With r2SCAN meta-GGA, we obtain for a Zn atom (neighbours O at 1.92, 1.99, 2.01 and 2.25 Å; nearest metal Zn at 3.04 Å; 3.04 Å from the defect) at an O vacancy (charge +2; the missing O was bonded to 1 In, 1 Ga and 2 Zn; nearest metals Zn at 1.8 Å, Zn at 1.8 Å, Ga at 2.7 Å, In at 3.0 Å and Zn at 3.0 Å) in amorphous phase of InGaZnO₄ (3 K/ps quench) (remark: such values missed their lab check; a learned potential made the glass; includes a lasting rearrangement of the glass) a ⁶⁷Zn quadrupolar coupling constant C_Q of 30.5 MHz and a quadrupolar asymmetry parameter ηQ of 0.74.